| compound | symmetry | system | functional | refractive index at 589 nm, if that lies below the direct gap | birefringence at 589 nm, if that lies below the direct gap |
|---|---|---|---|---|---|
| AlFeF$_5$ | Immm | gap: HSE06, wavelength: 589, thickness: 500 | r2SCAN+U with independent particles and HSE06's gap, at 589 nm | 1.44 | 0.002 |
| Ag2SiS3 | Cmc21 | gap: HSE06, wavelength: 589, thickness: 500 | r2SCAN with independent particles and HSE06's gap, at 589 nm | 2.59 | 0.049 |